At the ωB97M(2)//PBE0-D3(BJ) level, the gas-phase reaction Se(NHtBu)2 → Se(NH2)(NHtBu) + Me2C=CH2 (remark: not checked against measurements) shows a reaction enthalpy at 298 K of 77.1 kJ mol⁻¹.

At the r2SCAN+rVV10 level, molybdenum cluster (n = 4) on a bare RuO2(110) substrate (unreacted on the surface) (remark: this method missed its lab check; rests on an intact structure that is metastable against reacting with the surface; the slab's magnetism may be an artefact; the flat form isn't level) shows an energy of the heaped or upright form less the flat-lying form of 0.52 eV.

According to a collision-limit estimate on CCSD(T)//PBE0-D3(BJ) with Lindemann falloff, the gas-phase reaction Si2Cl6 → SiCl2SiCl3 + Cl (remark: not checked against measurements) has an upper-limit log10 k (k in s⁻¹) at 300 °C with 100 Pa of N2 as bath gas of -22.4.

At the PBEsol + Boltzmann transport with a constant mean free path level, IrPdB [Fdd2] (r2SCAN structure, axes c < a < b) (remark: the same calculation in r2SCAN missed its lab check) shows an apparent carrier concentration from the magnitude of the mean Hall coefficient at 295 K of 4.26 ×10²² cm⁻³ and a Hall-effect mobility at 295 K per nm of carrier mean free path of 0.886 cm² V⁻¹ s⁻¹.

According to DFT-HSE06, interstitial H near the a-ZrO2/a-SiO2 interface (within amorphous SiO2, 0.8 Å off interface 1, attached to 1 O in charge state q = +1, to 1 Zr in charge state q = -1) (remark: one site in one model; a metastable level; includes a wider rearrangement of the stack; the H stays a proton, with its electrons on the stack's own atoms; not converged with the cell's size; this method missed its lab check) has a 0/-1 trap level above the valence band edge of amorphous ZrO2 of 2.65 eV, a separation between the amorphous ZrO2 conduction-band edge and the 0/-1 trap level, E_C − E_t of 2.41 eV, a 0/-1 trap level above the valence band edge of amorphous SiO2 of 3.42 eV and a separation between the amorphous SiO2 conduction-band edge and the 0/-1 trap level, E_C − E_t of 4.05 eV.

According to scalar-relativistic Hartree-Fock, the isolated neutral Kr–Ta diatomic system (lowest potential curve found, separated-atom asymptote set to zero) (remark: not checked against measurements; lacks spin-orbit coupling, which matters here) has an interaction energy ΔE_int at 1.8 Å of 11.25 eV, an interaction energy ΔE_int at 2 Å of 5.522 eV, an interaction energy ΔE_int at 2.2 Å of 2.761 eV, an interaction energy ΔE_int at 2.4 Å of 1.460 eV, an interaction energy ΔE_int at 2.6 Å of 0.858 eV and an interaction energy ΔE_int at 2.8 Å of 0.579 eV.

At the r2SCAN ΔSCF on r2SCAN+rVV10 geometries level, a surface Al atom (bonded to 6 Ru and 3 Al, and to Cl of the adsorbate; level with the adsorbate-free surface's top heavy atom) beside reacted HfCl4 (split into Cl3Hf (on Al and Ru) and Cl (on Al and Ru)) on pristine RuAl(110) (1.00 nm⁻² coverage) (remark: its lab check passed, but had no case like this; other products may be lower) shows an E_B(Al 2p3/2) − E_B(substrate Al 2p3/2) of 0.80 eV, an Al 2p3/2 initial-state shift vs. the substrate line of 0.88 eV and an Al 2p3/2 final-state shift vs. the substrate line of -0.08 eV.

At the B2GP-PLYP-D3(BJ)//ωB97X-D3(BJ) level, gaseous IrO (name: iridium monoxide) (remark: not checked against measurements; a ground state's spin is unsure) shows a vertical IP of 9.45 eV and an adiabatic ionization potential of 9.46 eV.

According to LAK, the magnesium iridium arsenide Mg4Ir7As6 [Im-3m, No. 229] (crystal structure from r2SCAN) has a Sharvin conductance per unit area through the (001) plane of 0.263 ×10¹⁵ S/m², a Sharvin conductance per unit area through the (110) plane of 0.286 ×10¹⁵ S/m² and a Sharvin conductance per unit area through the (111) plane of 0.301 ×10¹⁵ S/m².

At the PBEsol ΔSCF on r2SCAN+rVV10 geometries level, a surface Al atom (bonded to 5 O, and to S of the adsorbate; 2.0 Å below the adsorbate-free surface's top heavy atom) beside intact adsorbed EtSH on amorphous Al2O3 with 7.2 OH per nm² (coverage 0.90 per nm²) (remark: its lab check passed, but had no case like this; one small patch, and a learned potential made the glass; the surface is metastable, as it has a lower form; its calibration, in a metal, may not carry over) shows an Al 2p3/2 core ionization energy (relative to the vacuum level of the surface with no adsorbate, calibrated using one experimental peak) of 79.53 eV.

According to r2SCAN-D4//ωB97X-D3(BJ), the gas-phase dissociative electron attachment e⁻ + Hhfac → hfac⁻ + H (parent molecule: hexafluoroacetylacetone (enol), hfac: the neutral radical of the hexafluoroacetylacetonato ligand) (remark: not checked against measurements) has a thermodynamic threshold energy at 0 K of 0.09 eV.

According to DFT-r2SCAN, an In atom (bonded to 4 O; to 5 O without the defect; 2.17 Å from the defect) at an O vacancy (charge +2; the missing O was bonded to 1 In and 3 Zn; nearest metals Zn at 1.9 Å, Zn at 2.1 Å, In at 2.2 Å, Zn at 2.5 Å and Zn at 3.6 Å) in In-Ga-Zn oxide (amorphous, 1:1:4 metal atomic ratio) (remark: such values missed their lab check, which had only other elements; a learned potential made the glass) has a quadrupole coupling constant C_Q of ¹¹⁵In of -147 MHz and a quadrupolar asymmetry of 0.40.

According to DFT-HSE06, interstitial Ru in monoclinic HfO2 [P21/c] (charge +1, spin 1/2, about Ci symmetry, nucleus: Ru with 4 O at 2.06 to 2.07 Å and 2 Hf at 2.52 Å, part of the defect and with the most spin) (remark: transition-metal guests' couplings missed their lab check; the orbital term is left out, and may be large) has a principal ¹⁰¹Ru hyperfine coupling constant of smallest magnitude of -105 MHz, an A(¹⁰¹Ru) principal component of intermediate magnitude of -132 MHz, a largest-magnitude principal value of the ¹⁰¹Ru hyperfine tensor of -192 MHz and a core-polarization part of the isotropic ¹⁰¹Ru hyperfine coupling of 17.9 MHz.

According to r2SCAN on r2SCAN+rVV10 geometries, an isolated slab with 8 metal-atom layers built from bulk P21/c Hf0.5Zr0.5O2 in the (-101) orientation (35 Å² in-plane cell with alternate Hf and Zr layers, 1 O removed and 1 NH substituted at each of the two surfaces) (remark: not checked against measurements; sensitive to the arrangement of H) has an absolute value of the vacuum-level discontinuity across the film of 0.01 eV.

At the ωB97X-D3(BJ) level, the transition state for gas-phase oxidative addition of HCl to Co(CO)2(NO) to give CoHCl(CO)2(NO) (on the singlet potential energy surface) (remark: spin-contaminated) shows a modulus of the imaginary frequency ω‡ of 733 1/cm, a Hirshfeld group charge Q of the atoms originating from the first reactant of 0.18 e and a magnitude of the net spin population on the first reactant's atoms of 0.06.

According to ωB97M-V, the gas-phase reaction AlMeCl2 + H2O → AlMeCl(OH) + HCl (remark: not checked against measurements; the saddle lies below the separated products; the reactants first form a complex; the barrier from the reactants' complex may be much higher) has a single-step enthalpy of the transition state relative to separated reactants at 298 K of -11.2 kJ mol⁻¹, a single-step Gibbs energy of the transition state relative to separated reactants at 298 K and 1 bar of 34 kJ mol⁻¹, a single-step Gibbs energy of the transition state relative to separated reactants at 500 K and 1 bar of 65 kJ mol⁻¹, a single-step Gibbs energy of the transition state relative to separated reactants at 700 K and 1 bar of 95 kJ mol⁻¹ and an entropy of activation at 298 K and 1 bar (elementary step, from separated reactants) of -151 J/(mol K).

According to RPBE on rescaled rev-vdW-DF2 geometries, In in place of one Ir atom 2.2 Å below the Ir(111) surface (remark: the same calculation in rev-vdW-DF2 missed its lab check on pure metals) has a ΔE for host + InH3(g) → host with In in place of one Ir + 3/2 H2(g) + Ir(s) of -1.11 eV and an E_segr from a like site at 4.4 Å depth to this site (negative if exothermic) of -0.29 eV.

According to DFT-r2SCAN, a Zn atom (bonded to 5 O; 3.45 Å from the defect) at interstitial H (charge +1; as a hydroxyl; nearest metals In at 2.4 Å, In at 2.7 Å, Zn at 2.8 Å, Ga at 2.8 Å and In at 2.9 Å) in a-InGaZnO4 (remark: not checked against measurements; a learned potential made the glass; without the cell's charged background, about 0.2 eV higher per unit of positive charge; with the core hole its sign may differ) has an initial-state Zn 1s core-level shift (CLS) from the mean Zn binding energy in the defect-free film of 0.05 eV and an initial-state Zn 1s core-level shift (CLS) from the same atom's binding energy in the pristine structure of 0.04 eV.

At the harmonic transition-state theory on optB88-vdW//rev-vdW-DF2 level, the dissociation step *RuO3(OH) → *RuO3 + *OH on the (0001) facet of Ru (remark: the same calculation in rev-vdW-DF2 missed its lab check on barriers) shows a log10(k_f/s⁻¹) at 200 °C of 12.1, a log10(k_f/s⁻¹) at 300 °C of 12.3, a log10(k_f/s⁻¹) at 400 °C of 12.4 and a log10 of the reverse rate constant in s⁻¹ at 300 °C, per site at unit coverages of 8.3.

At the HSE06 on r2SCAN+rVV10 geometries level, calcium-doped ZrO2 in the polar Pca2_1 phase, Ca on 3.12% of cation sites with compensating V_O on 1.56% of O sites ((111)-oriented film at +1% biaxial strain, single Zr31CaO63 special quasirandom structure) (remark: not checked against measurements) shows a computed bandgap (counting any defect levels) of 5.01 eV.

According to rev-vdW-DF2, substitutional Ti on the Se site in freestanding 2H-WSe2 monolayer (remark: a lower bound, as the guest's own compounds aren't counted; not checked against measurements) has a formation energy of the neutral defect (W-rich, Ti from hcp Ti) of 2.02 eV and a formation energy of the neutral defect (Se-rich, Ti from hcp Ti) of 2.76 eV.

According to LC-ωPBE-D3(BJ)/SMD//B3LYP-D4, the reaction HF + Ti(OH)3(OTiF(OH)2) → TiF2(OH)2 + Ti(OH)4 in aqueous solution (undissociated solutes at 1 mol L⁻¹ in pure water, no explicit solvent molecules) (remark: checked against only a few measurements; the continuum hydrates HF too weakly) has a ΔG_rxn at 25 °C of -36.3 kJ mol⁻¹.

According to a collision-limit estimate on ωB97M(2)//PBE0-D3(BJ), the gas-phase reaction ZrEt(NMe2)3 → Zr(NMe2)3 + Et (remark: not checked against measurements) has an upper-limit estimate of log10(k_∞ / s⁻¹) at T = 200 °C of -12.3, an upper-limit estimate of log10(k_∞ / s⁻¹) at T = 300 °C of -6.8 and an upper-limit estimate of log10(k_∞ / s⁻¹) at T = 400 °C of -2.9.

At the HSE06 at r2SCAN's lattice level, N incorporated on the O sublattice in anatase titanium(IV) oxide [I41/amd, No. 141] (charge state -1, C_2v symmetry) shows an average distance between the defect N atom and 3 neighboring Ti atoms of 1.883 angstrom.

At the PBEsol on r2SCAN+rVV10 geometries level, a metal–ferroelectric–metal stack (P4mm BaTiO3 (001) film, TiC (001) electrodes, short-circuited) (17 cation planes thick, ending in BaO, rock-salt TiC strained to fit the film, abrupt single-domain model) (remark: the same calculation in HSE06 missed its lab check; the electrode is strained by up to 8.2%; carriers spilled into the film in r2SCAN+rVV10, so barriers and fields reflect a pinned band edge, not the interface) shows an electron SBH at the interface on the tail side of the polarization vector of -0.21 eV, an electron barrier height for polarization directed toward the interface of 0.01 eV, a hole Schottky barrier height with polarization pointing away from the interface of 2.04 eV and a hole SBH at the interface on the head side of the polarization vector of 1.82 eV.

At the RPBE//r2SCAN+rVV10 level, initially clean TiN(100) after adsorption of 16.8 F atoms per nm² (in-plane supercell area: 0.71 nm2) (remark: a rebuilt layer, which a real surface needn't reach; the slab may be too thin) shows a Φ of 5.54 eV and a change in surface work function compared with the surface before modification of 2.91 eV.

According to rev-vdW-DF2, the reaction SiHBr3* → SiHBr2* + Br* on Si-terminated hexagonal MoSi2(10-11) (remark: this method missed its lab check; the saddle is mainly another motion than the bond's breaking; further bonds break past the saddle) has a reaction barrier measured from the adsorbed reactant of 0.30 eV and a transition-state energy relative to the gas-phase reactant of -0.22 eV.

According to LAK, interstitial H in a heterostructure of monoclinic HfO2(010) between Pt(111) electrodes (3.8 Å into the electrode, measured from interface 1, 9.4×10¹³/cm²) (remark: one site in one model; only metastable here; run without spin; not checked against measurements) has an E_form (E_F = electrode Fermi level, μ referenced to molecular H2) of 0.51 eV.

At the r2SCAN+rVV10 level, GaMe3 adsorbed on a free sheet of graphene (molecularly adsorbed at 0.77 per nm²) shows a d_min(Ga_ads···C_surf), nonbonded of 3.21 angstrom.

At the LC-ωPBE-D3(BJ)/SMD//B3LYP-D4 with no outer waters level, the aqueous conversion of [NbF4(OH)(H2O)] (distorted octahedral, singlet) to [NbF4(OH)(H2O)2] (pentagonal bipyramidal, singlet) (liquid water as the balancing species) (remark: not checked against measurements) shows a standard ΔG at 25 °C of 30.8 kJ mol⁻¹.

At the HSE06 on r2SCAN+rVV10 geometries level, antipolar orthorhombic (Pbca) HfO2 with Yb on 6.25% of the cation sites and compensating vacancies on 1.56% of the O sites (stress-free, one quasi-random Hf30Yb2O63 cell) (remark: not checked against measurements) shows an energy referenced to the polar Pca21 structure of -9.2 meV per formula unit.

At the DFT-r2SCAN level, Te grain-boundary diffusion in fcc Ag along the Σ5 (210)[001] symmetric tilt boundary (remark: this method missed its lab check) shows a migration energy of the Te–vacancy pair on Ag sites along [1-20] of 0.58 eV, a tellurium interstitial or interstitialcy migration barrier in the [001] direction of 0.65 eV and a tellurium interstitial or interstitialcy migration barrier in the [1-20] direction of 0.64 eV.